Simulation summary

| formula | space group | case | functional | theoretical energy band gap [eV] |
|---|---|---|---|---|
| CaBa2GeTe4 | P2/m, #10 | - | hybrid DFT (HSE06) | 2.26 |
| SnAgY | P63mc, #186 | (10-10) face, 12.1 Å thick | DFT (r2SCAN) | 0.00 |
| W3V4Ti2 | P-3m1, #164 | - | DFT (r2SCAN) | 0.00 |
| Ti2ZrTe4 | C2/m, #12 | - | DFT (LDA) | 0.00 |